DFT results

r2SCAN+rVV10 gives Hf$_{4}$TiSi$_{3}$O$_{16}$ [Cm] a V/N of 11.1 A^3/atom.